First-principles data

Calculations on AgLaO2 (space group R-3m) with GGA-PBE yield a ΔE<sub>f</sub> of -2.20 eV/atom.
Calculations on SrTiF<sub>4</sub> (space group #141) with r²SCAN yield a ΔE<sub>f</sub> of -3.67 eV/atom.
With r²SCAN, we obtain for NaAg<sub>2</sub>TaS<sub>4</sub> (space group #111) a ΔE<sub>f</sub> of -0.82 eV/atom.
In the lab, CaTeO3 (phase not stated) shows a formation enthalpy of -1123 kJ/mol. With r²SCAN, we obtain for calcium tellurite (space group #4) a ΔE<sub>f</sub> of -2.12 eV/atom.
Calculations on Na4AuTlSn3 (space group Cc) with GGA-PBE yield a ΔE<sub>f</sub> of -0.24 eV/atom.
With r2SCAN+U, we obtain for iron(IV) fluoride (space group #1) a ΔE<sub>f</sub> of -2.04 eV/atom.
Calculations on K<sub>2</sub>AgPdCl<sub>6</sub> (space group #225) with r2SCAN+rVV10 yield a ΔE<sub>f</sub> of -1.37 eV/atom.
When LaPt (Cmcm) is measured, the formation enthalpy is -199 kJ/mol, or -1.03 eV/atom (298 K, high temperature calorimetry). With GGA-PBE, we obtain for LaPt (space group #63) a ΔE<sub>f</sub> of -1.17 eV/atom.
With r2SCAN+U, we obtain for K<sub>2</sub>V<sub>3</sub>SbO<sub>10</sub> (space group #33) a ΔE<sub>f</sub> of -2.28 eV/atom.
Calculations on NaLa3SnS3 (space group Pm-3m) with r2SCAN+rVV10 yield a ΔE<sub>f</sub> of -1.82 eV/atom.
Calculations on Cs<sub>2</sub>GeBr<sub>4</sub> (space group #139) with r²SCAN yield a ΔE<sub>f</sub> of -1.46 eV/atom.
With r2SCAN+U+rVV10, we obtain for Li5V2Mo3O10 (space group P1) a ΔE<sub>f</sub> of -2.17 eV/atom.